With r2SCAN+rVV10, we obtain for a substitutional S impurity at the Cl site in triclinic CuGaCOCl₄ (P-1) a room-temperature width of the acceptor's emission band of 0.49 eV.